Formula	Symmetry	Method	Density of electronic states at ε_F [per eV per atom]
AgLa₂PdZn₄	Amm2	DFT-r2SCAN	0.47
Mo₁₅Se₁₉	R3̄c	DFT-r2SCAN	0.49
Ag4In	I4/m	DFT-r2SCAN	0.27
AlAu₂Sc₂	P4/mbm	DFT-r2SCAN	0.61
ScIrGa2	P21/m	DFT-r2SCAN	0.55
Cu₂GaZn	Fm3̄m	DFT-r2SCAN	0.18
Fe₅Ge₂	C2/m	DFT-r2SCAN	0.52
AlAu₂Ba₂	C2/m	DFT-r2SCAN	0.60
Cu₂F₈RbSn	P1̄	r²SCAN+U	0.28
Y2NiIn2Sn4	Cmmm	DFT-r2SCAN	0.42
Pt₃RhZn₄	P4/mmm	DFT-r2SCAN	0.19
BaCu₂Ga₅	Immm	DFT-r2SCAN	0.33